{"formula": "Ru (ruthenium metal)", "sg": "Fm3̄m", "case": "substitutional Zn on the Ru site at the (111) intrinsic stacking fault", "xc": "RPBE on rescaled r2SCAN geometries (VASP)", "remark": "not checked against measurements; the reference site may not be converged", "segregation energy at the site closest to the fault plane (negative = bound) [eV]": 0.366, "E_seg at the most stable site near the fault, negative for binding [eV]": -0.080}